Computed values

Task: estimate the DFT-HSE06 result for tetragonal CuTiZr2 (P4/mmm) (biaxially strained by +2% in the (100) plane) (remark: without LO-TO splitting).
Answer: maximum zone-center phonon frequency (no LO-TO splitting) 231 cm^-1

Q: What does r²SCAN+D3(BJ) give for trigonal Cl6MgRbRh (P312) (remark: without LO-TO splitting)?
A: The maximum zone-center phonon frequency (no LO-TO splitting) is 339 cm^-1.

Task: estimate the rev-vdW-DF2 result for Pb2ZnI6 (P-31m) (on the lattice of Pb2CdI6) (remark: without LO-TO splitting).
Answer: maximum zone-center phonon frequency (no LO-TO splitting) 127 cm^-1

Q: What does DFT-PBEsol give for rhombohedral AgCl4Li3 (R3m) (under biaxial strain of +2% in the (0001) plane, other dimensions fixed) (remark: without LO-TO splitting)?
A: The maximum zone-center phonon frequency (no LO-TO splitting) is 388 cm^-1.